| Crystal | Space group | Case | Functional | DOS within ~0.4 eV of EF [states/eV per atom] |
|---|---|---|---|---|
| Nb2SeS | #25 | Pmm2 ordered phase, 25% dissimilar pairs | OFR2 | 0.676 |